Simulation summary

mBEEF predicts that Cs2RbI3 (space group P-3m1) has a hole effective mass mh* harmonically averaged over directions of 1.558 m₀.